Compound & Case & Theory & Remark & log10 of the reactive uptake coefficient at 300 °C, excluding site blocking by the layer \\
\hline
MoO$_{2}$Br$_{2}$* dissociation to MoOBr$_{2}$* + O* on O/Mo(110) with an initial coverage of 6.2 O atoms/nm² & simulation cell of 1.12 nm² in the surface plane & harmonic transition-state theory on r²SCAN+rVV10//rev-vdW-DF2 & the same calculation in rev-vdW-DF2 missed its lab check on clean surfaces' barriers; the layer rearranges into a higher form than its reference, and a lower one may exist; may be too fast, as any rise to the separated fragments isn't counted & 0.0 \\